First-principles data

r²SCAN's bands fitted to HSE06's (with spin-orbit coupling) run on Sc2TiO5 (Cmcm, no. 63), temperature: 900, bands: hse06, carriers: holes, doping: 19 finished: HSE06 band gap of the underlying bands, including spin–orbit coupling = 4.89 eV
r²SCAN+U run on Na2USe3 (C2/m, no. 12) (remark: the magnetic order is undecided) finished: largest atom-resolved magnetic moment = 2.01 μ_B, spontaneous magnetization = 0.15 T, energy change from FM to the most stable non-FM ordering = 0.0 meV per magnetic atom
r²SCAN run on Ag2ZnSiSe3S(010) surface (Cm, no. 8) finished: E_surf = 0.40 J m-2
HSE run on YNbN2 (P63/mmc, no. 194) finished: calculated band gap = 0.34 eV
PBEsol, with independent particles run on SrAlSi (P-6m2, no. 187), gap: HSE06, wavelength: 365, period: 100, width: 30, height: 150 finished: film refractive index at 365 nm = 3.00, imaginary part of the film's refractive index at 365 nm = 2.80
r²SCAN run on K6Si10O23 (Amm2), (100) surface finished: E_surf = 1.08 J m-2
r²SCAN+rVV10 run on MgGa2SiN4 (Pmn21, no. 31) finished: volume per atom = 10.9 Å³/atom
r²SCAN run on VRh2 (Pnma, no. 62) finished: calculated band gap = 0.00 eV
r²SCAN run on Sc4GeTe3 (Cmmm) finished: net spin moment = 0.00 μ_B/atom
r²SCAN run on NdRu2B2 (Fddd, no. 70) (remark: 4f moments left out) finished: net spin moment = 0.00 μ_B/atom
r²SCAN run on HgZn2SeS2 (Cmc21, no. 36) finished: ion-clamped dielectric constant (r²SCAN) = 6.69
HSE06 with spin-orbit coupling where it matters, over all directions run on CdSiSb2 (I-42d, no. 122) finished: electron effective mass m* = 0.07 m_e
DD-RSH-CAM with spin-orbit coupling run on SrWN3 (P21/c, no. 14) finished: calculated band gap = 2.56 eV
r²SCAN run on PbGeTeO6 (P312, no. 149) finished: shear modulus = 53 GPa, modulus of elasticity = 138 GPa
isotropic Eliashberg theory in r²SCAN run on hcp Ru finished: isotropic Eliashberg Tc (r2SCAN, SOC-corrected where applicable) = 1.4 K
optB86b-vdW run on NaAg2Te2 (P-3m1) finished: heat of formation = -0.28 eV atom⁻¹
r²SCAN+U, quasi-harmonic to first order run on CuB4O7 (Cmcm, no. 63) finished: axial thermal expansivity d(ln c)/dT at room temperature from r2SCAN+U = 3.3 ppm/K
r²SCAN+U, harmonic run on Sr2BiVO6 (Cmc21, no. 36) finished: softest zone-centre optic mode frequency (r²SCAN+U, negative when imaginary) = 66 cm-1, highest zone-centre mode frequency from r²SCAN+U, neglecting LO–TO splitting = 849 cm-1, r2SCAN+U frequency of the lowest cell-doubling zone-boundary phonon (imaginary modes listed as negative) = 30 cm-1, lowest phonon frequency ω_min in r2SCAN+U (negative if imaginary, otherwise set to 0) = 0 cm-1, maximum phonon frequency (r2SCAN+U) = 874 cm-1, centroid of the r2SCAN+U phonon DOS = 318 cm-1
PBE0 run on Sr2Hf3O8 (C2/m, no. 12) finished: total (electronic + ionic) dielectric constant = 13.7
HSE run on Zn4Te3Se (R3m) finished: calculated minimum direct band gap = 1.58 eV, density ρ = 5.45 g/cm3, energy above the convex hull of competing phases = 21 meV/atom
r²SCAN run on V5Se4 (C2/m, no. 12) finished: volume per atom = 18.4 Å³/atom
Boltzmann equation in r²SCAN+U run on Zn2CoTeO6 (C2/c) finished: wave-like tunneling fraction of the lattice thermal conductivity at room temperature from the Boltzmann transport equation with r2SCAN+U = 3.03 %, mean relative phonon linewidth at room temperature (r2SCAN+U) = 1.7 %
r²SCAN+U run on CdNi2F6 (P-31m) finished: bulk elastic modulus = 98 GPa
Boltzmann equation in PET-OMat, on a structure that the potential relaxed and DFT didn't run on PdIr2F9 (P-1, no. 2), temperature: 300 (remark: without scattering by electrons or spins) finished: BTE-calculated LTC along the b axis at room temperature using a machine-learning force field (MLFF) = 7.06 W/mK, lattice thermal conductivity along [001] at room temperature obtained by solving the BTE with MLIP force constants = 5.33 W/mK
r²SCAN run on Y5BeS4 (I4/m, no. 87) finished: calculated band gap = 0.00 eV
Boltzmann equation in r²SCAN+U run on ZrWO4 (I41/amd) (remark: without scattering by spins) finished: maximum-to-minimum directional phonon thermal conductivity ratio at room temperature from r²SCAN+U = 1.02, lowest directional κL at room temperature (r²SCAN+U) = 14.37 W/mK, r2SCAN+U BTE lattice thermal conductivity κ_lat at room temperature, averaged over x, y and z = 14.48 W/mK
r²SCAN run on Y2ZrN3 (Immm, no. 71) finished: bulk elastic modulus = 199 GPa
r²SCAN run on Co5Ni3(111) surface (Cmmm, no. 65) finished: E_surf = 2.59 J m-2
r²SCAN run on NbRh7 (Fm-3m, no. 225) finished: density ρ = 11.97 g/cm3, energy above the convex hull of competing phases = 31 meV/atom, cohesive energy Ec = 5.80 eV atom⁻¹, N(EF) = 0.97 per eV per atom
r²SCAN+rVV10 run on Mg2HgZnSe4 (I-42m, no. 121) finished: a-axis lattice thermal conductivity at room temperature (r2SCAN, phonon BTE) = 2.50 W/mK, lattice thermal conductivity along the b axis at room temperature (BTE, r2SCAN) = 2.50 W/mK, lattice thermal conductivity κL in the c direction at room temperature from the phonon BTE with the r2SCAN functional = 2.05 W/mK, phonon MFP at 50% of cumulative κL at room temperature from the Boltzmann transport equation with r2SCAN = 30.3 nm, directionally averaged lattice thermal conductivity κl at room temperature for a monoisotopic composition (Peierls–Boltzmann equation, r2SCAN) = 2.40 W/mK, 4-phonon to total scattering rate ratio for heat-carrying modes (phonon BTE, r2SCAN, 300 K) = 26.0 %
Boltzmann equation in r²SCAN run on PbCu2O2 (C2/c) finished: off-diagonal share of the lattice thermal conductivity at room temperature from r2SCAN Boltzmann transport = 5.31 %, κph anisotropy ratio (max/min, 300 K, r2SCAN-BTE) = 1.35, lowest directional κL at room temperature (r2SCAN, phonon BTE) = 2.58 W/mK, mean relative spectral width of the phonon modes at room temperature from Boltzmann transport theory at the r²SCAN level = 2.13 %, isotropic average of the lattice thermal conductivity at room temperature at the r2SCAN level = 2.94 W/mK
r²SCAN run on BaSn3O4 (R3m, no. 160) finished: volume per atom = 20.6 Å³/atom